Simulation summary

formula; space group; case; theory; remark; E_f [eV per atom]; observed
tetragonal GaH2F; P4/mmm, no. 123; -; SCAN; -; -0.75; -
rutile VO2; P42/mnm, no. 136; P21/c before relaxation; PBEsol; doubtful: it includes the strain energy of another functional's geometry; -2.44; formation enthalpy -713 kJ/mol (tetragonal)
rhombohedral PbCdTe2; R3m, no. 160; -; revPBE; doubtful: it includes the strain energy of another functional's geometry; -0.37; -
InGa2AlO6; Cm; -; PBEsol+D3(BJ); doubtful: it includes the strain energy of another functional's geometry; -2.16; -
monoclinic Ta5NbN6; Cm, no. 8; -; PET-OMAD-S (machine-learned potential); -; -1.32; -
trigonal ordered Si0.5Ge0.5; P3m1, no. 156; -; SCAN; doubtful: it includes the strain energy of another functional's geometry; 0.04; -
tetragonal NaLaGe2O6; I-42m, no. 121; -; MACE-MPA-0 (machine-learned potential); -; -2.25; -
rhombohedral LaYSc2O6; R32, no. 155; -; SevenNet-0 (machine-learned potential); -; -3.51; -
rhombohedral InScO3; R32, no. 155; -; LDA; doubtful: it includes the strain energy of another functional's geometry; -2.81; -
monoclinic Sr2SeSO2; Cc, no. 9; -; PBEsol; -; -1.78; -
tetragonal RhAg4; I4/m, no. 87; -; LDA; -; 0.17; -
tetragonal Ba2MnO3F; P4/nmm, no. 129; -; PBE+U; -; -2.95; -
tetragonal CdCuO2; P4/mmm, no. 123; -; r²SCAN+rVV10; doubtful: it includes the strain energy of another functional's geometry; -0.95; -
TaSi4C2Ge3; R3m; -; rev-vdW-DF2; -; 0.25; -
tetragonal CoCuAl2; P4/mmm, no. 123; -; PBEsol; -; -0.43; -
FeIrP; Amm2; -; PBE; -; -0.35; -
ZrMoN2; P-6m2; -; RPBE; doubtful: it includes the strain energy of another functional's geometry; -0.88; -
CdZnGeO4; Imma; -; PBEsol; -; -1.42; -
monoclinic ordered Sn0.375Ge0.625; Pm, no. 6; -; PBEsol; -; 0.05; -
rhombohedral ordered Mg0.5Hg0.5Se0.5Te0.5; R3m, no. 160; -; PBEsol; -; -0.60; -
cubic AuBe; Pm-3m, no. 221; -; PBE; -; -0.13; -
Lu2CdSe4; Fd-3m; -; PBEsol; -; -1.47; -
Sr2MnFeO6; Fm-3m; -; PBE; -; -2.06; -
SrInAl2As; P3m1; -; AM05; -; -0.23; -